DFT results

We ran rev-vdW-DF2//r2SCAN+rVV10 on the reaction Mo(cht)(CO)3 → C10H7MoO3* + H* (by C-H scission; Mo(cht)(CO)3 = tricarbonyl(cycloheptatriene)molybdenum) at a full inhibitor layer of ethanol (bound by EtOH → C2H5O* + ½ H2; 6.7 per nm²), less one molecule per cell, on clean W(110) (1.48 nm² surface unit cell) (remark: not checked against measurements; the inhibitors move aside, over an unknown barrier; the reference layer relaxed to a lower form) and found that its reaction energy (from the separated reactants to the adsorbed products) is 1.25 eV.